## SnPb4Ge5 (I-4m2)
SevenNet-0 (machine-learned potential) results
remark: without LO-TO splitting
highest Γ-point phonon frequency: 181 1/cm

## MnFe (P4/mmm)
DFT (PBEsol) results
remark: doubtful; without LO-TO splitting
highest Γ-point phonon frequency: 170 1/cm

## Cs2PbMgBr6 (Pmm2)
DFT (LDA) results
remark: without LO-TO splitting
highest Γ-point phonon frequency: 307 1/cm

## GaScN2 (P3m1)
DFT (r2SCAN) results
remark: without LO-TO splitting
highest Γ-point phonon frequency: 634 1/cm

## SbBN2 (Pmma)
rVV10 results
remark: without LO-TO splitting
highest Γ-point phonon frequency: 1052 1/cm

## In4GaSb5 (R3m)
PET-OMAD-S (machine-learned potential) results
remark: without LO-TO splitting
highest Γ-point phonon frequency: 201 1/cm

## In3GaTeSe3 (P3m1), external pressure of 1 GPa
PET-OMat-S+D3(BJ) (machine-learned potential) results
remark: without LO-TO splitting
highest Γ-point phonon frequency: 250 1/cm

## MgIn2GeO6 (R3)
SevenNet-l3i5 (machine-learned potential) results
remark: without LO-TO splitting
highest Γ-point phonon frequency: 625 1/cm

## Ag3In (Pm-3m), on the lattice of Cd3In
PET-OMat-S (machine-learned potential) results
remark: without LO-TO splitting
highest Γ-point phonon frequency: 57 1/cm

## B2 OsSi, under +4.5% shear between [110] and [001]
MACE-MPA-0 (machine-learned potential) results
remark: without LO-TO splitting
highest Γ-point phonon frequency: 253 1/cm

## WSe2, nanosheet
PET-OMat-S+D3(BJ) (machine-learned potential) results
remark: without LO-TO splitting
highest Γ-point phonon frequency: 305 1/cm

## HgZnS2 (P63mc), uniaxial ε_[11-20] = +2.4%, ε_⊥ = 0
WC results
remark: without LO-TO splitting
highest Γ-point phonon frequency: 329 1/cm

## Cd2InVAs4 (I-4)
PET-OMAD-S (machine-learned potential) results
remark: without LO-TO splitting
highest Γ-point phonon frequency: 326 1/cm

## InGa2Al3P6 (Cm)
SevenNet-l3i5 (machine-learned potential) results
remark: without LO-TO splitting
highest Γ-point phonon frequency: 409 1/cm

## Mg4SSeTe2 (P-42m), (001) in-plane biaxial strain of +1%
DFT (PBEsol) results
remark: without LO-TO splitting
highest Γ-point phonon frequency: 308 1/cm

## GeSe, nanosheet
RPBE results
remark: doubtful: it relaxed to a cell whose proportions differ from the given one's by over 8%; without LO-TO splitting
highest Γ-point phonon frequency: 234 1/cm

## CdCl2-type NiCl2 (R-3m), +2% biaxial strain in the (0001) plane, other dimensions held
r2SCAN+rVV10 results
remark: without LO-TO splitting
highest Γ-point phonon frequency: 267 1/cm

## InAlPAs (Pmm2), constrained to the InGaPAs lattice
DFT (PBEsol) results
remark: without LO-TO splitting
highest Γ-point phonon frequency: 401 1/cm

## hcp Cu, (0001) in-plane biaxial strain of -1.6%
GFN1-xTB (tight binding) results
remark: without LO-TO splitting
highest Γ-point phonon frequency: 144 1/cm

## Hf3V2 (P3m1)
MACE-MPA-0 (machine-learned potential) results
remark: without LO-TO splitting
highest Γ-point phonon frequency: 264 1/cm

## Mg2ZrHfO6 (P4/mmm)
DFT (PBE) results
remark: without LO-TO splitting
highest Γ-point phonon frequency: 875 1/cm

## rock-salt ZrN, +3% (001) biaxial strain, out-of-plane dimension fixed
DFT (LDA) results
remark: without LO-TO splitting
highest Γ-point phonon frequency: 505 1/cm

## Cd2BeSe3 (P3m1)
DFT (PBEsol) results
remark: without LO-TO splitting
highest Γ-point phonon frequency: 519 1/cm

## La2PdSiO6 (P4/mmm)
SevenNet-0 (machine-learned potential) results
remark: without LO-TO splitting
highest Γ-point phonon frequency: 919 1/cm

## Ru3Co4Ni (Amm2)
SevenNet-l3i5 (machine-learned potential) results
remark: without LO-TO splitting
highest Γ-point phonon frequency: 304 1/cm

## AgNaCl2 (R-3m)
PET-MAD-S 1.6 (machine-learned potential) results
remark: without LO-TO splitting
highest Γ-point phonon frequency: 185 1/cm

## AuCuSn2 (Pmma)
DFT (PBEsol) results
remark: without LO-TO splitting
highest Γ-point phonon frequency: 207 1/cm

## zinc-blende AlP (F-43m), on the lattice of GaP
DFT (PBE) results
remark: without LO-TO splitting
highest Γ-point phonon frequency: 428 1/cm
observed: unstrained AlP (zincblende, F-43m): zone-centre TO phonon 54.5 meV

## Mg2Sb (Fm-3m)
DFT (r2SCAN) results
remark: without LO-TO splitting
highest Γ-point phonon frequency: 185 1/cm

## PbGe3 (R3m)
PET-OMAD-S (machine-learned potential) results
remark: without LO-TO splitting
highest Γ-point phonon frequency: 246 1/cm

## BaSrPb2O6 (P4/mmm)
MACE-MPA-0 (machine-learned potential) results
remark: without LO-TO splitting
highest Γ-point phonon frequency: 615 1/cm

## Fe3Co2Ni7 (P-4m2)
MEAM (force field) results
remark: without LO-TO splitting
highest Γ-point phonon frequency: 303 1/cm